DFT results

Formula & Space group & Case & Method & Remark & Result \\
\hline
freestanding Hf0.5Zr0.5O2 membrane with (001) faces and 2 cation layers, derived from the polar oIII polymorph (Pca2_1) & - & [001] polar axis, Hf and Zr on alternating atomic planes, adsorption of 2 H2O per face plus transfer of 1 H⁺ from the positive to the negative face in each 26 Å² cell & r²SCAN+rVV10 & not checked against measurements & relative polar displacement (film center/bulk, along P_bulk) 111 %; in-plane cation–anion polar displacement magnitude δ∥ at the film center 0.028 angstrom; cation off-centring towards the positive face, measured relative to the anions at the film centre 0.321 angstrom \\
α-quartz SiO2 & P3221 & Y_Si center, charge 0, spin 1/2, about C1 symmetry, nucleus: Y with 6 O at 2.02 to 2.88 Å, part of the defect, 2.59 Å from the atom with the most spin & DFT-HSE06 & the isotropic part lacks core polarization & A_iso(⁸⁹Y) 3.20 MHz; Y-89 axial HFCC b (A∥ = a_iso + 2b) -0.03 MHz \\